Calculated properties

Within harmonic transition-state theory on r²SCAN+rVV10//rev-vdW-DF2, the reaction Rh(acac)(CO)2* → Rh(acac)(CO)* + CO* on Rh(111) precovered with 7.6 CO per nm² (1.57 nm² cell, acac: acetylacetonate) (remark: the same calculation in rev-vdW-DF2 missed its lab check on clean surfaces' barriers; the slab's lower magnetic state isn't used; may be too fast, as any rise to the separated fragments isn't counted) is found to have a log10 of the forward rate constant in s⁻¹ (200 °C) of 10.4, a log10 of the forward rate constant in s⁻¹ (300 °C) of 10.9, a log10 of the forward rate constant in s⁻¹ (400 °C) of 11.3 and a log10 of the reaction probability per collision from the gas (300 °C, if the layer doesn't block it) of 0.0.
The band of the Si-H stretch of SiH3 bonded to Ge (one mode per cell) at the reacting site after the step Si2H6(g) → SiH3* + SiH3* (at two bonded surface atoms (bare Si and bare Ge)) on Si(110) with adsorbed H covering the rest of the surface (cell area 1.3 nm²) was studied in GGA-PBEsol (remark: the product may have lower forms), where its mean length of the stretching bonds equals 1.495 Å.
Within r²SCAN, an O atom (bonded to 1 In and 2 Ga; 3.96 Å from the defect) at an O vacancy holding two H (charge +2; as one H on metal and a hydroxyl; the missing O was bonded to 1 In and 2 Ga; nearest metals Ga at 1.8 Å, Ga at 1.9 Å, In at 2.3 Å, Ga at 3.1 Å and Ga at 3.3 Å) in non-crystalline In-Ga oxide of metal composition In:Ga = 1:5 (remark: such values missed their lab check; a learned potential made the glass) is found to have a quadrupole coupling C_Q of ¹⁷O of 4.47 MHz and a field-gradient asymmetry η of 0.52.
Within ωB97X-D3(BJ), the product complex for the gas-phase ligand-exchange reaction WCl$_{5}$ + Al(C$_{2}$H$_{5}$)$_{3}$ → W(C$_{2}$H$_{5}$)Cl$_{4}$ + Al(C$_{2}$H$_{5}$)$_{2}$Cl (doublet state) is found to have a W-Cl distance (bond that the reaction breaks) of 2.55 Å, a W-Cl Mayer bond order (bond that the reaction breaks) of 0.52, a Al-C distance (bond that the reaction breaks) of 3.52 Å, a Al-C Mayer bond order (bond that the reaction breaks) of 0.00, a W-C distance (bond that the reaction forms) of 2.11 Å and a W-C Mayer bond order (bond that the reaction forms) of 1.12.